DFT results

| compound | space group | case | functional | result |
|---|---|---|---|---|
| rhombohedral Sc$_2$CaHfO$_6$ | R3 | - | GGA-PBE | atomic volume 13 Å³/atom |
| GeSiO4 | I-4 | +1.5% biaxial strain in the (110) plane, other dimensions held | revPBE | theoretical smallest direct gap 4.497 eV |
| AgF2 | P21/c | - | r2SCAN+rVV10 | electronic density of states near the Fermi level (within about 0.2 eV) 0.496 states/eV per atom |
| HfPt$_3$Se$_8$ | - | free-standing 2D crystal | GGA-PBE | E$_{vac}$ − E$_{VBM}$ 5.4 eV |